Calculated properties

Within r2SCAN+SOC, tetragonal Rb₃MnCl₅ [I4/mcm, #140] is found to have a m_L(Mn) with spins along the c direction of 0.004 μB and a m_orb(Mn) for M ∥ a of 0.005 μB.